Formula  Symmetry  Method  Modulus of rigidity [GPa]  Young's modulus E [GPa]
Na2AgAs  Cmcm  r2SCAN+rVV10  20  50